Calculated properties

NaZr4Se8 (R-3m) | a learned potential, Reuss's bound at 300 K, on a structure that the potential relaxed and DFT didn't | bulk modulus in the Reuss approximation at 300 K computed with a machine-learned force field: 17.8 GPa
Sc2TiO5 (Cmc21) | a learned potential, Reuss's bound at 300 K, on a structure that the potential relaxed and DFT didn't | bulk modulus in the Reuss approximation at 300 K computed with a machine-learned force field: 170.2 GPa
FeCo4Ga (P3m1) | a learned potential, Reuss's bound at 300 K, on a structure that the potential relaxed and DFT didn't | bulk modulus in the Reuss approximation at 300 K computed with a machine-learned force field: 176.8 GPa